First-principles data

Formula, Symmetry, Functional, Formation energy [eV/atom]
Rb2PdBrCl2I, Amm2, PET-MAD-S 1.6+D3(BJ) (machine-learned potential), -1.5